{"compound": "OH-terminated amorphous SiO2 (4.1 OH nm⁻²)", "system": "tetrakis(dimethylamido)molybdenum adsorbed, 1.45 nm² cell, gas at 10 Pa", "method": "transition-state theory on optB88-vdW//r2SCAN+rVV10", "remark": "not checked against measurements; one patch of a glass that a learned potential made; the slab has a lower form", "log10 of the equilibrium fractional coverage by the intact molecule, ignoring reactions (250 °C)": -1.1}
{"compound": "gas-phase reaction Ag(OtBu) → Ag + OtBu", "method": "a collision-limit estimate on PBE0-D3(BJ)", "remark": "not checked against measurements", "log10 of an upper bound on the high-pressure rate constant in s⁻¹ (200 °C)": -2.5, "log10 of an upper bound on the high-pressure rate constant in s⁻¹ (300 °C)": 0.8, "log10 of an upper bound on the high-pressure rate constant in s⁻¹ (400 °C)": 3.1}
{"compound": "wurtzite AlN", "space_group": "P63mc", "system": "Au on Al's site, in its lowest form at each charge", "method": "DD-r2SCAN", "remark": "not checked against measurements", "transition level above valence band (0/-1) [eV]": 2.51, "pressure coefficient of the transition level's height above the valence band (0/-1) [meV/GPa]": 7, "pressure coefficient of the transition level's depth below the conduction band (0/-1) [meV/GPa]": 37}
{"compound": "one Ni atom on a free-standing octahedral (1T) TiS2 monolayer missing one S atom from the upper face and a nearest S atom from the lower face", "system": "at the transition state for passing through", "method": "r2SCAN+rVV10", "remark": "the spin state depends on the k-mesh", "Hirshfeld moment of Ni [μB]": 0.03, "net spin moment [μB]": 4}